Computed values

We ran r²SCAN on an O atom (bonded to 1 In, 1 Ga and 1 Zn; 3.66 Å from the defect) at an O vacancy (charge 0; the missing O was bonded to 2 In, 1 Ga and 1 Zn; nearest metals Ga at 1.5 Å, Zn at 1.8 Å, In at 2.0 Å, In at 2.5 Å and Zn at 3.3 Å) in melt-quenched amorphous InGaZnO4 (quench rate 3 K/ps) (remark: such values missed their lab check; a learned potential made the glass; the sign means little, as η is near 1) and found that its ¹⁷O NMR quadrupolar coupling parameter C_Q is 3.16 MHz and its electric field gradient asymmetry parameter is 0.97.